First-principles data

* ordered Cd$_{0.25}$Zn$_{0.75}$Se$_{0.5}$Te$_{0.5}$ (R3m): r2SCAN+rVV10 calculated energy band gap 0.43 eV
* Ag$_2$SiSe$_3$ (Cmc2$_1$): r²SCAN calculated energy band gap 0.96 eV